Simulation summary

| formula | space group | case | method | remark | result | experiment |
|---|---|---|---|---|---|---|
| SnGeSi4N8 | Pm | S substituting for N (site 4 of 8), 4.17% S | DFT (PBE) | - | calculated largest eigenvalue gap in the neighborhood of the Fermi level 2.268 eV; calculated HOMO-LUMO energy gap ΔE<sub>HL</sub> 0.000 eV | - |
| Ga3PAs2 | P3m1 | under +0.5% of biaxial strain in the (0001) plane ({111} on the underlying cubic axes) | PBE0@PBE | - | calculated largest eigenvalue gap in the neighborhood of the Fermi level 1.902 eV; calculated HOMO-LUMO energy gap ΔE<sub>HL</sub> 1.902 eV | - |
| GeO<sub>4</sub>Si | #113 | N substitutional on O (NO) (next to 2 Ge and 1 Si), with 12.5% nitrogen | DFT (PBEsol) | - | calculated largest eigenvalue gap in the neighborhood of the Fermi level 2.281 eV; calculated HOMO-LUMO energy gap ΔE<sub>HL</sub> 0.238 eV | - |
| In<sub>2</sub>N<sub>3</sub>Sc | #36 | - | HSEsol | - | calculated largest eigenvalue gap in the neighborhood of the Fermi level 1.853 eV; calculated HOMO-LUMO energy gap ΔE<sub>HL</sub> 1.853 eV | - |
| Cl<sub>3</sub>NiRb | #194 | neutral Cl vacancy (VCl), 30-atom host supercell | HSE03 | - | calculated largest eigenvalue gap in the neighborhood of the Fermi level 1.837 eV; calculated HOMO-LUMO energy gap ΔE<sub>HL</sub> 1.257 eV; M<sub>tot</sub> per cell 11 μB; largest on-site spin moment 1.645 μB | - |
| GaInO<sub>3</sub> | #194 | Ge substitutional on Ga (GeGa), with 16.7% germanium | DFT (PBE) | - | calculated largest eigenvalue gap in the neighborhood of the Fermi level 1.016 eV; calculated HOMO-LUMO energy gap ΔE<sub>HL</sub> 0.000 eV | undoped GaInO3 (β-Ga2O3 type, C2/m): band gap 3.3 eV (approximate) |
| H<sub>6</sub>Na<sub>2</sub>O<sub>10</sub>SSe | #1 | Pb substitutional on Na (PbNa) (site 1 of 2), sublattice concentration 1/4 | hybrid DFT (HSE06) | doubtful | calculated largest eigenvalue gap in the neighborhood of the Fermi level 2.596 eV | - |
| Ga<sub>3</sub>InS<sub>2</sub>Se<sub>2</sub> | #156 | Si substitutional on Ga (SiGa) (next to 1 In and 3 Se), sublattice concentration 1/12 | PBE+D3(BJ) | doubtful: the moment doesn't fit the electron count, so bands are partly filled on this k-mesh | calculated largest eigenvalue gap in the neighborhood of the Fermi level 0.600 eV; calculated HOMO-LUMO energy gap ΔE<sub>HL</sub> 0.000 eV | - |
| Br<sub>8</sub>CdLi<sub>3</sub>Na<sub>3</sub> | #12 | - | PBEsol+D3(BJ) | - | calculated largest eigenvalue gap in the neighborhood of the Fermi level 3.376 eV; calculated HOMO-LUMO energy gap ΔE<sub>HL</sub> 3.376 eV | - |
| Al<sub>4</sub>As<sub>2</sub>PSb | #111 | neutral As antisite on the P site (AsP), 64-atom host supercell | B3LYP | - | calculated largest eigenvalue gap in the neighborhood of the Fermi level 1.965 eV; calculated HOMO-LUMO energy gap ΔE<sub>HL</sub> 1.965 eV | - |
| InAlO3 | P63/mmc | neutral In-on-Al antisite, 30-atom cell | hybrid DFT (HSE06) | - | calculated largest eigenvalue gap in the neighborhood of the Fermi level 3.941 eV; calculated HOMO-LUMO energy gap ΔE<sub>HL</sub> 3.941 eV | - |
| AlIn<sub>2</sub>P<sub>3</sub> | #156 | - | DFT (r2SCAN) | - | calculated largest eigenvalue gap in the neighborhood of the Fermi level 1.690 eV; calculated HOMO-LUMO energy gap ΔE<sub>HL</sub> 1.690 eV | - |
| Ge<sub>3</sub>N<sub>8</sub>Si<sub>3</sub> | #174 | neutral Si antisite on the N site (SiN) (next to 3 Si), 28-atom host supercell | MS2 | - | calculated largest eigenvalue gap in the neighborhood of the Fermi level 1.264 eV; calculated HOMO-LUMO energy gap ΔE<sub>HL</sub> 0.000 eV | - |
| Al<sub>5</sub>As<sub>6</sub>Ga | #8 | - | HSE06+D3(BJ) | - | calculated largest eigenvalue gap in the neighborhood of the Fermi level 2.188 eV; calculated HOMO-LUMO energy gap ΔE<sub>HL</sub> 2.188 eV | - |
| HfTiO4 | P21 | - | hybrid DFT (HSE06) | - | calculated largest eigenvalue gap in the neighborhood of the Fermi level 4.057 eV; calculated HOMO-LUMO energy gap ΔE<sub>HL</sub> 4.057 eV | HfTiO4 (orthorhombic, Pbcn): optical gap 3.42 eV (film, annealed, indirect allowed transition, XPS Hf:Ti 0.38:0.62, optical absorption) |
| Mo<sub>4</sub>Se<sub>3</sub>Te<sub>5</sub> | #8 | - | DFT (LDA) | - | calculated largest eigenvalue gap in the neighborhood of the Fermi level 0.626 eV; calculated HOMO-LUMO energy gap ΔE<sub>HL</sub> 0.626 eV | - |